Computed values

Sr3Ge5 (P-62m, #189) was studied in r²SCAN, where its average QTAIM atomic volume of Sr equals 20.6 Å3 and its average QTAIM atomic volume of Ge equals 30.6 Å3. Within HSE06, InIBr4 (C2/c, #15) is found to have a calculated direct band gap of 3.15 eV, a calculated band gap in the presence of spin-orbit coupling of 2.83 eV and a calculated smallest same-k valence-to-conduction gap with SOC of 3.01 eV. hexagonal lanthanum oxysulfide was studied in r²SCAN, where its electron density-of-states effective mass equals 1.8 mₑ, its CB effective density of states at room temperature equals 5.9e+19 cm^-3, its energy separation between the two lowest conduction bands equals 1.17 eV, its effective hole mass equals 1.8 mₑ, its hole DOS mass mdh equals 3.6 mₑ and its valence-band effective DOS at room temperature equals 1.7e+20 cm^-3. Within r2SCAN+rVV10, BaYCuTe3 (P21/m) is found to have an average QTAIM atomic volume of Ba of 28.2 Å3, an average QTAIM atomic volume of Y of 16.2 Å3, an average QTAIM atomic volume of Cu of 15.7 Å3 and an average QTAIM atomic volume of Te of 43.9 Å3. Within r²SCAN, MoPdPt6 (P4/mmm, #123) is found to have a distance between the nearest molybdenum and platinum atoms of 2.74 angstrom, a shortest Pt–Pt distance of 2.74 angstrom and a distance between the nearest palladium and platinum atoms of 2.78 angstrom. Within r²SCAN, Sc2AgC (R-3m) is found to have an ε″ (interband, 3 eV) of 8.5 and an ε″ (interband, 5 eV) of 6.0. Within HSE06, K2MnI5 (I4mm, #107) is found to have a calculated direct band gap of 0.27 eV. ZrTiAl (Cmcm, #63) was studied in r²SCAN, where its formation energy equals -0.35 eV/atom.